Calculated properties

With rev-vdW-DF2, we obtain for Si2Cl6 adsorbed on Si-terminated PtSi(011) (axes b < a < c) precovered with 5.7 Cl per nm² (1.58 nm² cell) (remark: this method missed its lab check on clean surfaces; the surface itself rearranges) an energy of adsorption (negative = exothermic) of -0.33 eV and an E_ads − E_ads(clean surface), positive if weaker of 0.17 eV. Calculations on the band of the antisymmetric Mo-O stretch of O bonded to In and Mo (one mode per cell) at the reacting site after the step MoO2Cl2 → MoO2Cl* + Cl* on bare InAs(110) (cell area 1.6 nm²) with DFT-PBEsol (remark: not checked against measurements; the product may have lower forms; rough, from few k-points) yield a sum of the two in-plane components of the infrared intensity per cell of 400 km/mol. With DFT-HSE06, we obtain for rhodium at the magnesium position (RhMg) in MgO (magnesium oxide) in #225 (spin magnetic moments of 0 and 1 μB in charge states +1 and 0, respectively) a (1+/0) CTL above the VBM of 3.73 eV and a (1+/0) CTL below the CBM of 2.81 eV. Calculations on a regular Si-Si bond near the interface of SiO2 on Si(001) (model 3) (1.6 Å into the Si from interface 1, total charge 0, reaction: Si-Si + HCl → Si-Cl + H-Si) with DFT-r2SCAN (remark: one path at one site in one model; more than one step, with one saddle converged; not checked against measurements) yield an energy of the transition state with respect to the neutral site plus free HCl of 1.90 eV. Calculations on the strontium–vacancy complex (SrZr–VO) in monoclinic zirconia in #14 (charge -1, spin 1/2, on the O site with 3 Zr at a mean 2.09 Å, about C1 symmetry, nucleus: Zr with 7 O at 2.04 to 2.29 Å, 3.53 Å from the atom with the most spin) with DD-PBE0 on HSE06 geometries yield a net unpaired spin inside the atomic Voronoi polyhedron of 0.006 electrons. With PBE0-D3(BJ)/SMD//B3LYP-D4, we obtain for the aqueous oxidation of the Si-H bond of SiH2(NH2)-H (a cluster model of H-rich nitride or polysilazane) by H2O2 (3 more waters included explicitly, 1 mol dm⁻³ etchant, oxidation proceeds stepwise) (remark: this method missed its lab check) a Gibbs free energy of the reactant complex relative to the separated reactants at 25 °C of 11.3 kJ mol⁻¹, a ΔG(INT) vs. separated reactants (adduct, 25 °C) of -23.6 kJ mol⁻¹, a ΔG‡ of TS2 measured from the separated reactants at 25 °C (H–O formation with Si–H and O–O scission) of 53.8 kJ mol⁻¹ and a G(product complex) − G(separated reactants) at 25 °C of -443.8 kJ mol⁻¹. With harmonic transition-state theory on RPBE//rev-vdW-DF2, we obtain for the step NH3* + I* → NH2* + HI* on Mo(321) with a preadsorbed I coverage of 6.3 nm⁻² (surface cell area 1.11 nm²) a 200 °C forward rate constant per site at unit coverages, log10(k/s⁻¹) of -5.2, a 300 °C forward rate constant per site at unit coverages, log10(k/s⁻¹) of -2.2 and a 400 °C forward rate constant per site at unit coverages, log10(k/s⁻¹) of 0.0. Calculations on the reaction HI* → H* + I* on Ir(111) precovered with 7.8 Cl per nm² (1.03 nm² cell) with harmonic transition-state theory on optB88-vdW//rev-vdW-DF2 (remark: the same calculation in rev-vdW-DF2 missed its lab check on clean surfaces' barriers; the layer rearranges into a higher form than its reference, and a lower one may exist; the search may have missed a lower arrangement of the layer) yield a lg(k_fwd/s⁻¹) at 200 °C of 10.9, a lg(k_fwd/s⁻¹) at 300 °C of 11.2, a lg(k_fwd/s⁻¹) at 400 °C of 11.5 and a log10 of the site-normalized backward rate constant in s⁻¹ at unit coverages, 300 °C of 5.1. Calculations on Hf(NMe2)4 adsorbed on fluorinated anatase TiO2(001), with 4.7 terminal F per nm² (coverage 0.78 per nm², intact) with HSE06-D3//r²SCAN+rVV10 (remark: not checked against measurements; the real surface's reconstruction is left out; at best metastable, as a reacted form is lower in r2SCAN+rVV10) yield an adsorption energy, defined as E(adsorbate/surface) − E(surface) − E(free adsorbate) of -3.05 eV. Calculations on one O atom on free-standing graphene with a divacancy whose 4 rim atoms are replaced by O (landing-site geometry) with r²SCAN+rVV10 yield an out-of-plane distance from the sheet's midplane of 1.42 Å, a net atomic charge of O from Bader analysis of -0.88 e, a m_O within the PAW augmentation sphere of 0.00 Bohr magnetons, a distance from the guest O to the nearest C atom in the sheet of 1.45 Å, a maximum displacement magnitude u_max among sheet atoms of 0.28 Å and a net spin magnetisation of 0.00 Bohr magnetons. With DFT-r2SCAN, we obtain for the V_Si–F complex in Ti5Si3 (pentatitanium trisilicide) in #193 (F in 3-fold Ti coordination) (remark: not checked against measurements) a vacancy trapping energy of interstitial fluorine neglecting zero-point energy (positive when trapping is favorable) of 0.16 eV and an E_b of interstitial F to the vacancy (with ZPE, E_b > 0 for attraction) of 0.15 eV. Calculations on HfS2 (P-3m1) with 4.17% V substitution for Hf (6.2×10²⁰ cm⁻³) (ordered uncharged dopants in a bulk layered crystal, r2SCAN+rVV10-optimized lattice of the undoped material, spin-orbit effects ignored) with r²SCAN on r²SCAN+rVV10 geometries (remark: not checked against measurements) yield a calculated centroid of the lowest majority-spin V-d-derived gap state relative to E_VBM of 0.12 eV, a calculated bottom of the lowest majority-spin V d level in the gap (above the valence band edge) of 0.05 eV, a calculated top of the lowest in-gap V d level in the majority-spin channel, above the VBM of 0.19 eV, a lowest majority-spin V-d gap level occupancy of 51 % and a share on V of the lowest majority-spin V d level in the gap of 70 %. Calculations on the nitrogen–selenium complex (NAs–SeAs) in zinc-blende gallium arsenide in #216 (charge 0, spin 1/2, about Cs symmetry, nucleus: Se with 4 Ga at 2.53 to 2.70 Å, part of the defect, 2.7 Å from the atom with the most spin) with r²SCAN on HSE06 geometries (remark: this charge is never the stable one; the cell is far too small for this state; rough, as it's sensitive to the k-mesh; the isotropic part lacks core polarization; in a test radical the isotropic part was over 25% off the all-electron value) yield an isotropic ⁷⁷Se hyperfine coupling constant of 49.1 MHz and a ⁷⁷Se anisotropic HFCC A_dip (A∥ = A_iso + 2A_dip) of 5.61 MHz. Calculations on a Zn atom (bonded to 4 O; 2.89 Å from the defect) at an O vacancy holding one H (charge +1; as H on metal; the missing O was bonded to 3 Zn; nearest metals Zn at 1.7 Å, Zn at 1.8 Å, Zn at 2.7 Å, Zn at 2.9 Å and Zn at 3.2 Å) in amorphous In-Zn-O with In:Zn = 1:2 with HSE06 on r²SCAN geometries (remark: such values missed their lab check; a learned potential made the glass; the sign means little, as η is near 1) yield a C_Q(⁶⁷Zn) of -24.5 MHz. Calculations on atomic C adsorbed on stepped Rh(211) (C at its most stable site, 1.4 atoms/nm²) with rev-vdW-DF2 yield a frequency ν of the softest of the three localized C modes with the host held fixed of 330 cm-1, a middle of the three vibrational frequencies of C (host atoms fixed) of 565 cm-1 and a C vibrational frequency (highest of three modes, frozen lattice) of 570 cm-1. Calculations on CdSe (cadmium selenide) in #216 (stretched along [110], otherwise unconstrained) with RPBE (remark: not checked against measurements) yield a critical engineering strain ε_c at peak tensile stress of 27.5 %. Calculations on a Zn atom (bonded to 4 O; 2.54 Å from the defect) at interstitial H (charge +1; as a hydroxyl; nearest metals Zn at 2.3 Å, Zn at 2.5 Å, In at 2.6 Å, In at 2.9 Å and Zn at 2.9 Å) in amorphous In-Zn-O with In:Zn = 1:3 with HSE06 on r²SCAN geometries (remark: such values missed their lab check; a learned potential made the glass; includes a lasting rearrangement of the glass) yield a C_Q(⁶⁷Zn) of -19.7 MHz. With ωB97M-V/C-PCM//B3LYP-D4, we obtain for the aqueous cleavage of the Si-O bond of Si(OSiH3)(OH)2-OSiH3 (a cluster model of SiO2) by HF2⁻ (4 further explicit waters, etchant at 1 mol/L, associative path) (remark: this method missed its lab check) a Gibbs free energy of the reactant complex relative to the separated reactants at 25 °C of 13.1 kJ mol⁻¹, a first transition-state free energy with respect to infinitely separated reactants (silicon–fluorine bond formation and hydrogen transfer, 25 °C) of 49.2 kJ mol⁻¹, a Gibbs free energy of the first intermediate (adduct) relative to the separated reactants at 25 °C of 31.4 kJ mol⁻¹, a relative Gibbs energy of TS2 (hydrogen transfer, 25 °C, separated reactants as zero) of 34.1 kJ mol⁻¹, a second-intermediate free energy referenced to the free reactants (adduct, 25 °C) of 32.3 kJ mol⁻¹ and a ΔG‡ for Si-O bond cleavage via TS3 measured from the separated reactants at 25 °C of 37.0 kJ mol⁻¹. Calculations on vacancy-mediated iron diffusion in MoN (molybdenum mononitride) in #62 (Mo-site substitution plus Mo vacancy, b < c < a cell convention) with RPBE on r²SCAN geometries (remark: not checked against measurements; the perfect host can distort, which makes this less sure; activation energies built on it missed their lab check) yield a migration energy along [010] of 2.17 eV, an upper estimate of the hopping barrier for two-dimensional migration within the (100) plane of 2.60 eV, an upper limit on the migration energy for diffusion in all three dimensions of 2.92 eV and a highest saddle-point energy for solute jumps, relative to the most stable solute–vacancy pair of 1.14 eV. With rev-vdW-DF2//r²SCAN+rVV10, we obtain for the reaction NH3(g) → N(surface) + 3/2 H2(g) on N-adsorbed Nb(110) (θ = 13.0 N/nm², initially adsorbate-free surface) (0.92 nm² surface cell) (remark: r2SCAN+rVV10 missed its lab check; a rebuilt layer, which a real surface needn't reach) an integral reaction energy at this coverage, averaged from zero coverage of -1.78 eV. With harmonic transition-state theory on RPBE//rev-vdW-DF2, we obtain for RuCl2(CO)3* → RuCl2(CO)2* + CO* on Ru(0001) precovered with 15.7 Zn atoms/nm² (surface cell area 1.02 nm²) (remark: it may split as it lands; may be too fast, as any rise to the separated fragments isn't counted) a lg(k_fwd/s⁻¹) at 200 °C of -1.9, a lg(k_fwd/s⁻¹) at 300 °C of 0.7 and a lg(k_fwd/s⁻¹) at 400 °C of 2.6. With DFT-r2SCAN, we obtain for an extra O atom in amorphous Ni55W45 (mean over cells, without zero-point energy) (remark: not checked against measurements; the glass itself settled at a site, which makes this unsure; a cell of the glass isn't fully settled; a most stable site has a host atom moved to another place, and a lower one may have been missed; a learned potential made the glass) a ΔE_sol per atom from triplet O2(g) at the lowest-energy site of -2.38 eV. With HSE06 on r²SCAN geometries, we obtain for an O atom (bonded to 4 Zn; 3.35 Å from the defect) at an O vacancy (charge 0; the missing O was bonded to 1 In and 2 Zn; nearest metals Zn at 1.4 Å, Zn at 1.7 Å, In at 1.9 Å, Zn at 3.4 Å and Zn at 3.5 Å) in amorphous In-Zn-O with In:Zn = 1:1 (remark: such values missed their lab check; a learned potential made the glass) a ¹⁷O quadrupole coupling constant (C_Q) of 3.08 MHz. Calculations on a Zn atom (neighbours O at 1.96, 1.98, 1.98 and 2.09 Å; nearest metal Zn at 2.71 Å; 2.54 Å from the defect) at an O vacancy (charge +2; the missing O was bonded to 2 Ga and 2 Zn; nearest metals Zn at 2.1 Å, Ga at 2.5 Å, Zn at 2.5 Å, Ga at 3.3 Å and Ga at 3.3 Å) in amorphous mixed oxide of indium, gallium and zinc in the atomic proportions 1:3:6 with r²SCAN ΔSCF (remark: not checked against measurements; a learned potential made the glass; includes a lasting rearrangement of the glass; without the cell's charged background, about 0.2 eV higher per unit of positive charge) yield a ΔE_B(Zn 2p) with respect to the pristine-film Zn average of 0.74 eV. With r²SCAN+rVV10, we obtain for the reaction Cd* + 2 F* + Si(CH3)3(OCH3)(g) → Cd vacancy + CdF(OCH3)(g) + SiF(CH3)3(g) at a top Cd atom (originally bonded to 7 F) on (111) CdF2 surface (1.50 nm² surface cell) (remark: this method missed its lab check on which materials etch) an overall reaction energy per removed atom of 4.63 eV. With LAK on r²SCAN geometries, we obtain for an O atom (bonded to 3 Ga; 3.40 Å from the defect) at an O vacancy (charge +2; the missing O was bonded to 3 Ga; nearest metals Ga at 1.6 Å, Ga at 2.0 Å, Ga at 2.1 Å, Ga at 3.6 Å and Ga at 3.6 Å) in amorphous Ga2O3 (remark: such values missed their lab check; a learned potential made the glass; includes a lasting rearrangement of the glass) a ¹⁷O quadrupole coupling constant (C_Q) of 4.37 MHz. With r²SCAN with HSE06 band edges, we obtain for B on O's site in B-Nb2O5 in C2/c (on the 8f site with 2 Nb neighbours at a mean 1.94 Å) (remark: a lower state may be missing; an unsure finite-size correction; such peaks were too low in GaN) an E_em (radiative h⁺ capture, initial charge +4) of 2.68 eV. With optB86b-vdW on r²SCAN geometries, we obtain for vacancy-mediated cadmium diffusion in HfN (hafnium nitride) in #225 (at a N lattice site with a paired N vacancy, rich limits bounded by the pure elements or by spontaneously forming vacancies, no competing compounds included) (remark: the same calculation in r2SCAN missed its lab check; diffusion in real samples may be far faster) a diffusion activation energy at the equilibrium vacancy concentration under Hf-rich conditions of 2.95 eV and a diffusion activation energy at the equilibrium vacancy concentration under N-rich conditions of 4.61 eV. With LC-ωPBE-D3(BJ)/SMD//B3LYP-D4, we obtain for silicon–silicon bond cleavage of SiF3–SiF3 by water in aqueous solution, modelling silicon (microsolvated by 3 additional waters, in pure water, associative channel) (remark: this method missed its lab check) a free-energy change for forming the third intermediate (cleaved bond, new group at the reaction centre) from the separated reactants at 25 °C of 34.7 kJ mol⁻¹ and a G(product complex) − G(separated reactants) at 25 °C of -112.6 kJ mol⁻¹. With r²SCAN+rVV10, we obtain for a 2-atom Al cluster on the bare, p(2×2)-reconstructed Ge(100) surface with buckled dimers (lowest-energy isomer identified, without surface reaction) (remark: this method missed its lab check; may include a change of the surface itself; the intact adatom is only metastable) an E_b = [n E_adatom/slab − E_cluster/slab − (n − 1) E_slab]/n of 0.63 eV and a detachment energy of one atom to an isolated adatom of 1.27 eV. Calculations on gaseous Sn(tBu)(NMe2)2 (name: (tert-butyl)bis(dimethylamido)tin) with G0W0@ωB97X-D3(BJ)//ωB97X-D3(BJ) (remark: not checked against measurements) yield a binding energy of occupied level 13, counted from the highest, with levels of like energy grouped of 13.6 eV, a binding energy of occupied level 14, counted from the highest, with levels of like energy grouped of 14.7 eV, a binding energy of occupied level 15, counted from the highest, with levels of like energy grouped of 14.9 eV, a binding energy of occupied level 16, counted from the highest, with levels of like energy grouped of 15.0 eV, a binding energy of occupied level 17, counted from the highest, with levels of like energy grouped of 15.3 eV and a binding energy of occupied level 18, counted from the highest, with levels of like energy grouped of 15.5 eV. With RPBE-D3//r²SCAN+rVV10, we obtain for iPrOH adsorbed on bare hexagonal La2O3(0001) (coverage 0.83 × 10¹⁴ cm⁻², molecular state) an adsorption energy, defined as E(adsorbate/surface) − E(surface) − E(free adsorbate) of -0.73 eV.